DFT results

Formula & Space group & System & Method & Remark & Result & lab value \\
\hline
CuB2O4 & I-42d & - & r2SCAN+U & - & mass density 4.00 g cm⁻³; energy above the lowest-energy combination of other phases -53 meV per atom & density 3.859 g/cm³ (tetragonal) \\
SrSc4Si5O17 & P21/m & - & r2SCAN0 & - & ΔH_f -3.50 eV per atom & - \\
trigonal Pb4CuSe4Br & P3m1 & - & hybrid DFT (HSE06) & - & theoretical smallest direct gap 1.15 eV; mass density 7.52 g cm⁻³; energy above the lowest-energy combination of other phases 23 meV per atom & - \\
tetragonal Ba2ZnS2F2 & P-4m2 & - & hybrid DFT (HSE06) & - & cell volume per atom 21.8 Å^3/atom & - \\
SrHg3Ti4O12 & Im-3 & - & DFT (r2SCAN) & - & cell volume per atom 11.5 Å^3/atom & - \\
monoclinic La2Nb12W3O37 & C2/m & - & DFT (r2SCAN) & - & theoretical VBM–CBM gap 0.00 eV & - \\
trigonal InGaP2 & P3m1 & bands: hse06, direction: fastest, kelvin: 300, field: 20, length: 50, height: 0.5 & ensemble Monte Carlo (on r2SCAN's valleys corrected by HSE06, with an input set by hand) & with an input chosen by hand & electron v_avg from x = 0 to 50 nm under an applied field of 20 kV/cm 1.78 10⁷ cm/s; electron mobility parallel to the electric field (Monte Carlo) 3400 cm² V⁻¹ s⁻¹ & - \\
Ba2WO5 & I4cm & - & DFT (r2SCAN) & - & mass density 6.21 g cm⁻³; cohesive energy E_c 6.14 eV per atom & - \\